DFT results

Compound & Symmetry & System & Method & Result & measured \\
\hline
Zr$_4$Sn$_3$HfP$_2$ & Fmmm & - & DFT (r2SCAN) & density 6.544 g/cm³; average distance from each atom to its closest neighbor 2.654 Å; a-axis lattice constant 9.584 Å; unit-cell parameter b 9.846 Å; lattice constant c 10.34 Å; mean bond length between the P site and its 6 nearest neighbours 2.482 Å & - \\
Ta3NbAsBi3 & Cm & - & DFT (r2SCAN) & density 12.90 g/cm³; average distance from each atom to its closest neighbor 2.698 Å; a-axis lattice constant 12.95 Å; unit-cell parameter b 3.683 Å; lattice constant c 7.537 Å; conventional unit cell angle β 106.7 degrees & - \\
Au4SnPbSb4 & C2/m & - & DFT-PBEsol & density 11.09 g/cm³; average distance from each atom to its closest neighbor 2.808 Å; a-axis lattice constant 16.22 Å; unit-cell parameter b 4.160 Å; lattice constant c 7.186 Å; conventional unit cell angle β 98.55 degrees & - \\
TaBiCaBaO$_6$ & Cm & - & DFT (r2SCAN) & density 7.412 g/cm³; average distance from each atom to its closest neighbor 2.110 Å; a-axis lattice constant 10.19 Å; unit-cell parameter b 5.960 Å; lattice constant c 5.955 Å; conventional unit cell angle β 124.8 degrees & - \\
ScGaGe$_2$O$_7$ & C2 & - & DFT (r2SCAN) & density 4.793 g/cm³; average distance from each atom to its closest neighbor 1.799 Å; a-axis lattice constant 6.383 Å; unit-cell parameter b 8.508 Å; lattice constant c 4.841 Å; conventional unit cell angle β 101.3 degrees & - \\
Sn$_3$As$_2$Se$_3$S$_3$ & P1 & - & DFT-PBEsol & density 4.908 g/cm³; average distance from each atom to its closest neighbor 2.485 Å; a-axis lattice constant 6.597 Å; unit-cell parameter b 6.845 Å; lattice constant c 7.089 Å; mean nearest-neighbor distance d$_{NN}$(S) 2.278 Å & - \\
AlIn$_6$P$_4$As$_3$ & R3m & - & DFT (r2SCAN) & density 4.841 g/cm³; average distance from each atom to its closest neighbor 2.543 Å; a-axis lattice constant 4.193 Å; lattice constant c 71.95 Å; mean bond length between the Al site and its 4 nearest neighbours 2.509 Å & - \\
PdBaO$_3$ & R$\bar{3}$ & - & DFT (r2SCAN) & density 6.278 g/cm³; average distance from each atom to its closest neighbor 2.118 Å; a-axis lattice constant 5.583 Å; lattice constant c 17.15 Å; mean bond length between the Ba site and its 6 nearest neighbours 2.693 Å & - \\
AgCNS & R3m & - & DFT (r2SCAN) & density 3.034 g/cm³; average distance from each atom to its closest neighbor 1.544 Å; a-axis lattice constant 4.250 Å; lattice constant c 17.42 Å; mean distance between the Ag site and its first-shell neighbors 2.196 Å & AgCNS (C2/c): density 3.746 g/cm³ \\
Sn$_2$AuNi & P$\bar{3}$m1 & - & DFT (r2SCAN) & density 10.48 g/cm³; average distance from each atom to its closest neighbor 2.635 Å; average nearest-neighbor distance around Au (CN = 8) 2.787 Å; average nearest-neighbor distance around Ni (CN = 8) 2.635 Å & - \\
Ag3VTe4 & P-43m & -2% biaxial strain in the (110) plane & hybrid DFT (HSE06) & density 5.480 g/cm³; average distance from each atom to its closest neighbor 2.633 Å; shortest Ag–neighbor distance in the first coordination shell 2.721 Å; maximum first-shell bond length around silver 2.737 Å; strain component in the direction normal to (110) 1.905 % & - \\
Hg3ZnSTe3 & Amm2 & - & DFT (r2SCAN) & density 7.199 g/cm³; average distance from each atom to its closest neighbor 2.657 Å; a-axis lattice constant 4.409 Å; unit-cell parameter b 8.970 Å; lattice constant c 12.62 Å; average nearest-neighbor distance around Hg (CN = 4) 2.777 Å & - \\
Ti2W2Ru & I4/mmm & - & DFT (r2SCAN) & density 12.26 g/cm³; average distance from each atom to its closest neighbor 2.670 Å; a-axis lattice constant 3.118 Å; lattice constant c 15.73 Å; mean bond length between the W site and its 14 nearest neighbours 2.898 Å & - \\
WZnF$_6$ & P312 & - & DFT (r2SCAN) & density 6.073 g/cm³; average distance from each atom to its closest neighbor 1.976 Å; a-axis lattice constant 4.890 Å; lattice constant c 4.795 Å; mean bond length between the W site and its 6 nearest neighbours 1.968 Å & - \\
SnSiSe4 & I-4 & - & DFT (r2SCAN) & density 4.335 g/cm³; average distance from each atom to its closest neighbor 2.325 Å; a-axis lattice constant 6.035 Å; lattice constant c 9.731 Å; mean bond length between the Si site and its 4 nearest neighbours 2.277 Å & - \\
ScInS2 & P63/mmc & - & hybrid DFT (HSE06) & density 4.112 g/cm³; average distance from each atom to its closest neighbor 2.732 Å; a-axis lattice constant 3.739 Å; lattice constant c 14.94 Å; minimum distance from In to any other atom 3.155 Å & - \\
GaZrSc$_2$C & P4/mmm & - & DFT (r2SCAN) & density 4.891 g/cm³; average distance from each atom to its closest neighbor 2.413 Å; a-axis lattice constant 4.442 Å; lattice constant c 4.523 Å; mean bond length between the C site and its 6 nearest neighbours 2.234 Å & - \\
Pt$_2$TaMg & P4/mmm & - & DFT (r2SCAN) & density 15.63 g/cm³; average distance from each atom to its closest neighbor 2.778 Å; a-axis lattice constant 2.880 Å; lattice constant c 7.622 Å; mean bond length between the Pt site and its 14 nearest neighbours 2.961 Å & - \\
Cu$_2$Mg$_2$Eu$_3$P$_4$ & P$\bar{3}$m1 & - & DFT-PBEsol & density 5.796 g/cm³; average distance from each atom to its closest neighbor 2.588 Å; a-axis lattice constant 4.095 Å; lattice constant c 14.90 Å; mean distance between the Eu site and its first-shell neighbors 3.048 Å & - \\
HfZnAg$_2$Te$_4$ & I$\bar{4}$ & - & DFT (r2SCAN) & density 6.278 g/cm³; average distance from each atom to its closest neighbor 2.704 Å; a-axis lattice constant 6.401 Å; lattice constant c 12.52 Å; mean bond length between the Hf site and its 4 nearest neighbours 2.741 Å & - \\
CdMgSi$_2$P$_4$ & I$\bar{4}$ & - & DFT (r2SCAN) & density 3.133 g/cm³; average distance from each atom to its closest neighbor 2.327 Å; a-axis lattice constant 5.697 Å; lattice constant c 10.35 Å; average nearest-neighbor distance around Mg (CN = 4) 2.532 Å; average nearest-neighbor distance around Cd (CN = 4) 2.575 Å & - \\
GeAs$_4$STe$_6$ & P$\bar{3}$m1 & - & r²SCAN+rVV10 & density 6.058 g/cm³; average distance from each atom to its closest neighbor 2.823 Å; a-axis lattice constant 4.010 Å; lattice constant c 23.03 Å; mean bond length between the As site and its 6 nearest neighbours 2.842 Å & - \\
GeSbTe$_3$ & R$\bar{3}$ & - & rVV10 & density 5.690 g/cm³; average distance from each atom to its closest neighbor 2.722 Å; a-axis lattice constant 7.436 Å; lattice constant c 21.11 Å; mean distance between the Te site and its first-shell neighbors 2.660 Å & - \\
rubidium dibromoiodide & P6$_3$/mmc & - & DFT (r2SCAN) & density 2.821 g/cm³; average distance from each atom to its closest neighbor 2.917 Å; a-axis lattice constant 5.595 Å; lattice constant c 16.16 Å; mean bond length between the Rb site and its 6 nearest neighbours 3.487 Å & RbIBr2 (orthorhombic, Pnma): density 3.84 g/cm³ \\